Computed values

single gas-phase pair of neutral W and Ir atoms, lowest electronic state found, classical scattering, repulsive part of the potential, vs. center-of-mass energy
functional: scalar-relativistic r²SCAN
remark: not checked against measurements
momentum transfer cross-section σmt at a collision energy of 100 eV: 5.11 Å²
momentum transfer cross-section σmt at a collision energy of 300 eV: 3.54 Å²
momentum transfer cross-section σmt at a collision energy of 1000 eV: 2.17 Å²
momentum transfer cross-section σmt at a collision energy of 3000 eV: 1.29 Å²